Computed values

Q: What does HSE06 on r2SCAN+rVV10 geometries give for wurtzite GaN, 180° domain wall, (11-20) wall plane (the armchair inversion boundary) (remark: not checked against measurements; small changes of the gap are unreliable)?
A: The calculated band gap (of a single domain, on the supercell's k-mesh) is 3.22 eV, the calculated band gap (with the walls, on the supercell's k-mesh) is 3.23 eV, the VBM shift relative to a single domain is 0.03 eV and the CBM shift with respect to the single domain is 0.04 eV.

Task: estimate the PBEsol result for rs-GaN with 8.33 cation% Sc (stress-free, one quasi-random Ga44Sc4N48 cell) (remark: the same calculation in HSE06 missed its lab check).
Answer: calculated band gap (counting any defect levels) 0.70 eV

Q: What does LDA give for tetragonal (P42/nmc) HfO2 with Yb on 12.5% of the cation sites and compensating vacancies on 3.12% of the O sites (stress-free, one quasi-random Hf28Yb4O62 cell) (remark: not checked against measurements; the tetragonal cell is distorted, and is tetragonal only on average; 4f levels left out)?
A: The calculated band gap (counting any defect levels) is 4.28 eV.

Q: What does LDA give for a rutile TiO₂ supercell (8 formula units) containing 1 oxygen vacancy and 1 Ba substituting for Ti (lowest arrangement found, stress-free, space group Cm) (remark: not checked against measurements; the rutile cell is partly reconstructed)?
A: The calculated band gap is 2.50 eV.

Q: What does HSE06 on r2SCAN+rVV10 geometries give for gadolinium-doped Hf₀.₅Zr₀.₅O₂, antipolar orthorhombic phase (Pbca), 6.25% of cation sites doped, 1.56% of oxygen sites vacant as compensation (clamped to the polar phase's (001) plane at -3% biaxial strain, in its own lowest orientation, one quasi-random Hf15Zr15Gd2O63 cell) (remark: not checked against measurements; 4f levels left out)?
A: The calculated band gap (counting any defect levels) is 5.03 eV.

Q: What does LDA give for SrTiO₃ (perovskite, 8 f.u.) with 1 N-for-O and 1 F-for-O substitutions (lowest arrangement found, stress-free, space group P1) (remark: not checked against measurements; its symmetry isn't settled)?
A: The calculated band gap is 1.78 eV.

Q: What does HSE06 on r2SCAN+rVV10 geometries give for polar orthorhombic (Pca21) HfO2 with Ce on 6.25% of the cation sites ((001) film at -3% biaxial strain, one quasi-random Hf30Ce2O64 cell) (remark: not checked against measurements)?
A: The calculated band gap (counting any defect levels) is 4.18 eV.

Task: estimate the HSE06 on r2SCAN+rVV10 geometries result for monoclinic (P21/c) HfO2 with Zn on 9.38% of the cation sites and compensating vacancies on 4.69% of the O sites (stress-free, one quasi-random Hf29Zn3O61 cell) (remark: not checked against measurements).
Answer: calculated band gap (counting any defect levels) 5.18 eV

Q: What does HSE06 on r2SCAN+rVV10 geometries give for HfO₂:Ti (12.5 cat%) in the monoclinic P21/c phase (clamped to the polar phase's (001) plane at -2% biaxial strain, in its own lowest orientation, one quasi-random Hf28Ti4O64 cell) (remark: not checked against measurements)?
A: The calculated band gap (counting any defect levels) is 4.72 eV.

Task: estimate the HSE06 on r2SCAN+rVV10 geometries result for tetragonal HfO₂:Sc,Nb (P42/nmc, 6.25% Sc and 6.25% Nb relative to all cations) (stress-free, one quasi-random Hf28Sc2Nb2O64 cell) (remark: not checked against measurements).
Answer: calculated band gap (counting any defect levels) 4.89 eV

Task: estimate the HSE06 result for wurtzite Ga0.75Sc0.25N with O on 6.25% of the anion sites and compensating vacancies on 2.08% of the cation sites (stress-free, one quasi-random Ga35Sc12N45O3 cell) (remark: this method missed its lab check).
Answer: calculated band gap (counting any defect levels) 2.98 eV

Q: What does HSE06 on r2SCAN+rVV10 geometries give for tetragonal (P42/nmc) Hf₀.₅Zr₀.₅O₂:Ca with Ca at a cation-site fraction of 3.12% and compensating V_O at an O-site fraction of 1.56% (clamped to the polar phase's (111) plane at +1% biaxial strain, in its own lowest orientation, one quasi-random Zr16Hf15CaO63 cell) (remark: not checked against measurements)?
A: The calculated band gap (counting any defect levels) is 5.64 eV.

Task: estimate the HSE06 on r2SCAN+rVV10 geometries result for a rutile TiO₂ supercell (8 formula units) containing 1 oxygen vacancy and 2 Al substituting for Ti (lowest arrangement found, (101) film strained 50% of the way to the lattice of RuO2, space group P1) (remark: not checked against measurements).
Answer: calculated band gap 3.81 eV

Q: What does LDA give for zinc-blende-type Al₀.₆₇Sc₀.₃₃N alloyed with Y at a cation fraction of 4.17% (stress-free, one quasi-random Al30Sc16Y2N48 cell) (remark: the same calculation in HSE06 missed its lab check)?
A: The calculated band gap (counting any defect levels) is 2.59 eV.

Task: estimate the HSE06 on r2SCAN+rVV10 geometries result for rs-AlN with 25 cation% Cr (stress-free, one quasi-random Al36Cr12N48 cell) (remark: this method missed its lab check; an electronic state is unsure).
Answer: calculated band gap (counting any defect levels) 2.90 eV

Task: estimate the HSE06 on r2SCAN+rVV10 geometries result for a rutile TiO₂ supercell (8 formula units) containing 1 oxygen vacancy and 2 Al substituting for Ti (lowest arrangement found, (101) film clamped to the lattice of IrO2, space group P1) (remark: not checked against measurements).
Answer: calculated band gap 3.81 eV

Task: estimate the r2SCAN result for rs-Ga₀.₇₅Sc₀.₂₅N with 16.7 cation% Al (stress-free, one quasi-random Ga28Sc12Al8N48 cell) (remark: the same calculation in HSE06 missed its lab check).
Answer: calculated band gap (counting any defect levels) 2.29 eV

Task: estimate the HSE06 on r2SCAN+rVV10 geometries result for PbTiO₃ in its perovskite form ((001) film at +3% biaxial strain, space group Pmc21) (remark: not checked against measurements; functionals give different space groups).
Answer: calculated band gap 3.38 eV

Q: What does HSE06 on r2SCAN+rVV10 geometries give for HfO₂ in the orthorhombic Pbcn structure with 3.12% Ba on the cation sublattice and 1.56% charge-compensating vacancies on the O sublattice (stress-free, one quasi-random Hf31BaO63 cell) (remark: not checked against measurements)?
A: The calculated band gap (counting any defect levels) is 5.62 eV.

Task: estimate the HSE06 result for polar orthorhombic HfO₂ (space group 29) with cation-site Co at 9.38% and compensating O vacancies on 4.69% of the O sublattice (stress-free, one quasi-random Hf29Co3O61 cell) (remark: not checked against measurements).
Answer: calculated band gap (counting any defect levels) 3.93 eV

Q: What does HSE06 on r2SCAN+rVV10 geometries give for Ga₀.₇₅Sc₀.₂₅N (wurtzite), In content 16.7% of cation sites (stress-free, one quasi-random Ga28Sc12In8N48 cell) (remark: this method missed its lab check)?
A: The calculated band gap (counting any defect levels) is 3.07 eV.

Q: What does r2SCAN give for wurtzite AlN co-doped with Zn (4.17% of cation sites) and Si (4.17% of cation sites) (stress-free, one quasi-random Al44Zn2Si2N48 cell) (remark: the same calculation in HSE06 missed its lab check)?
A: The calculated band gap (counting any defect levels) is 4.37 eV.

Task: estimate the HSE06 on r2SCAN+rVV10 geometries result for AlN (wurtzite), Sc content 16.7% of cation sites ((0001) film at +2% biaxial strain, one quasi-random Al40Sc8N48 cell, lowest unconstrained path found for polarization reversal in 48 formula units).
Answer: calculated band gap (at the transition state) 4.26 eV

Task: estimate the HSE06 on r2SCAN+rVV10 geometries result for dual cation-doped m-HfO₂ (P21/c) with Al on 3.12% and Sc on 3.12% of cation sites and charge-compensating vacancies on 1.56% of O sites (stress-free, one quasi-random Hf30AlScO63 cell) (remark: not checked against measurements).
Answer: calculated band gap (counting any defect levels) 5.47 eV

Task: estimate the HSE06 on r2SCAN+rVV10 geometries result for antipolar Pbca HfO₂ co-doped with 3.12% Gd and 3.12% Sc on the cation sublattice and charge-compensated by 1.56% vacancies on the O sublattice (stress-free, one quasi-random Hf30GdScO63 cell) (remark: not checked against measurements; 4f levels left out).
Answer: calculated band gap (counting any defect levels) 5.50 eV

Q: What does r2SCAN give for Sc-doped m-HfO₂ (P21/c), 12.5 cat% Sc, with 3.12% compensating O vacancies (stress-free, one quasi-random Hf28Sc4O62 cell) (remark: not checked against measurements)?
A: The calculated band gap (counting any defect levels) is 3.99 eV.

Q: What does HSE06 on r2SCAN+rVV10 geometries give for polar orthorhombic (space group No. 29) Hf₀.₅Zr₀.₅O₂ co-substituted with Gd (6.25% of cation sites) and Ti (3.12% of cation sites) plus compensating O-site vacancies (1.56% of O sites) (stress-free, one quasi-random Zr15Hf14Gd2TiO63 cell, uniform polarization reversal through the tetragonal structure) (remark: 4f levels left out)?
A: The calculated band gap (at the transition state) is 4.51 eV.

Q: What does r2SCAN+rVV10 give for wurtzite MgS, 180° domain wall, (21-30) wall plane (an IDB* with a kink every 2½ cells, whose step moves those kinks, at -3% biaxial strain across the polar axis) (remark: not checked against measurements; small changes of the gap are unreliable)?
A: The calculated band gap (of a single domain, on the supercell's k-mesh) is 4.21 eV, the calculated band gap (with the walls, on the supercell's k-mesh) is 4.26 eV, the VBM shift relative to a single domain is -0.02 eV and the CBM shift with respect to the single domain is 0.03 eV.

Q: What does DD-PBE0 on r2SCAN+rVV10 geometries give for anatase TiO2 with 2 Te for Ti in 8 formula units (one quasi-random cell, stress-free, space group P-1) (remark: not checked against measurements)?
A: The calculated band gap is 3.55 eV.

Task: estimate the HSE06 on r2SCAN+rVV10 geometries result for polar orthorhombic HfO₂ (space group 29) with cation-site Sr at 3.12% and compensating O vacancies on 1.56% of the O sublattice ((001) film at 0% biaxial strain, one quasi-random Hf31SrO63 cell) (remark: not checked against measurements).
Answer: calculated band gap (counting any defect levels) 5.29 eV

Q: What does HSE06 on r2SCAN+rVV10 geometries give for a parallel bilayer of PtS2 on H-MoTe2 in AbA CaB stacking (sites lettered from the bottom, anions in capitals, strained to a common lattice) (remark: not checked against measurements)?
A: The calculated band gap is 0.96 eV.

Q: What does HSE06 on r2SCAN+rVV10 geometries give for polar orthorhombic ZrO₂ (space group 29) with cation-site Al at 6.25% and compensating O vacancies on 1.56% of the O sublattice ((001) film at -1% biaxial strain, one quasi-random Zr30Al2O63 cell, uniform polarization reversal through the tetragonal structure)?
A: The calculated band gap (at the transition state) is 5.09 eV.